Calculated properties

MoB-type WB
functional: HSE06
D(E) averaged from about 0.2 eV below to about 0.2 eV above EF: 0.243 states/eV per atom
Voigt–Reuss–Hill shear modulus: 231.7 GPa
Young's modulus (Voigt–Reuss–Hill average): 575.8 GPa
elastic tensor component C11: 620.6 GPa
elastic tensor component C12: 242.4 GPa
elastic tensor component C13: 245.6 GPa
measured: WB (β, orthorhombic Bf CrB-type, Cmcm): Young's modulus 608 GPa

cubic SnGaNb6 in Pm-3, no. 200
functional: HSE06
D(E) averaged from about 0.2 eV below to about 0.2 eV above EF: 0.967 states/eV per atom

rhombohedral Ti2CdC in R-3m, no. 166, on the lattice of MgTi2C
functional: PBEsol
D(E) averaged from about 0.2 eV below to about 0.2 eV above EF: 0.498 states/eV per atom
average Fermi velocity: 3.104 10⁵ m/s

cubic NiCu3Te4 in P-43m, no. 215
functional: MVS
D(E) averaged from about 0.2 eV below to about 0.2 eV above EF: 0.644 states/eV per atom